## Co₂NNiPt (#123), at 10 GPa
LDA results
magnetization M: 0.68 μB/atom

## wolframite-type manganese molybdate (#13)
PBEsol+U results
magnetization M: 0.83 μB/atom

## Co4Ni4N (I4/mmm)
MS1 results
magnetization M: 1.01 μB/atom

## CuIr₃Mn₄Rh₄Si₄ (#215)
HSE06 results
magnetization M: 1.18 μB/atom

## Fe₆GaGe (#123)
WC results
magnetization M: 1.68 μB/atom

## Ca₃MnNiO₆ (#167), -3.6% biaxial strain in the (11-20) plane, other dimensions held
TASK results
remark: not the ground state
magnetization M: 0.45 μB/atom

## AgNiPt (#74), at 4.5 GPa
LDA results
magnetization M: 0.17 μB/atom

## C₄CrHfZr₂ (#1), Cm order
HSE06 results
magnetization M: 0.26 μB/atom

## Fe₂Pt₇ (#162), +1% uniaxial strain along [0001]
MS2 results
magnetization M: 0.97 μB/atom

## AlMnNi₂ (#225)
PBEsol results
magnetization M: 1.01 μB/atom

## CsErCdTe3 (Cmcm), +0.75% uniaxial strain along [001]
PBEsol results
magnetization M: 0.45 μB/atom

## Fe₂Mn₆Pd (#12), +1.6% biaxial strain in the (001) plane, other dimensions held
PBEsol results
remark: not the ground state; doubtful
magnetization M: 0.19 μB/atom

## MgNi₃ (#139)
LDA results
magnetization M: 0.23 μB/atom

## Nb₃S₈V (#187)
r²SCAN+rVV10 results
magnetization M: 0.28 μB/atom

## Co₃Re₂Zn (#164)
PBEsol results
remark: doubtful: this method may have relaxed the cell to another structure than the given one
magnetization M: 0.40 μB/atom

## Al₅Fe₆Mn (#65)
r2SCAN results
magnetization M: 0.99 μB/atom

## CrSCl (Pmmn)
v2-sregTM results
magnetization M: 1.00 μB/atom

## Ag₅Cr (#65), spins parallel
r2SCAN results
magnetization M: 0.75 μB/atom

## Ti5Cu4Pt (P4/mmm)
PBEsol results
magnetization M: 0.21 μB/atom

## CrCuGa₂Ir₂Zr₂ (#115)
v2-sregTM results
magnetization M: 0.25 μB/atom

## Rh4Co5Ni (P-6m2), +2% uniaxial strain along [11-20]
PBEsol results
magnetization M: 1.01 μB/atom

## CuNi2In (I-4m2), on the lattice of PtNi2In
AM05 results
magnetization M: 0.00 μB/atom

## manganese bromide (MnBr₂) (#12)
r²SCAN+rVV10 results
magnetization M: 0.00 μB/atom

## AgCo₄Ni₃ (#156), -2.25% biaxial strain in the (0001) plane
HSEsol results
remark: doubtful: the cells may be in different spin or electronic states, so their differences needn't come from the stated change
magnetization M: 1.29 μB/atom

## AuCo₅Sn₆ (#164)
PBEsol results
magnetization M: 0.21 μB/atom

## BaIrO₆Sn (#149)
revTPSS results
remark: doubtful: the run may have ended in a false, metastable or unconverged electronic or spin state
magnetization M: 0.00 μB/atom

## Mn3HgS4 (Pmm2), on the lattice of Cd3HgS4
HSE06 results
magnetization M: 1.88 μB/atom

## Co₃MnNi₂Pt₂ (#115)
PBEsol results
magnetization M: 1.31 μB/atom

## AgCaCoSi₂ (#119)
HSE06 results
magnetization M: 0.39 μB/atom

## GaCoF6 (R-3)
MS0 results
magnetization M: 0.50 μB/atom

## CuMnS₂ (#194)
r2SCAN results
magnetization M: 0.94 μB/atom

## AmIO, atomically thin sheet
HSE06 results
magnetization M: 2.00 μB/atom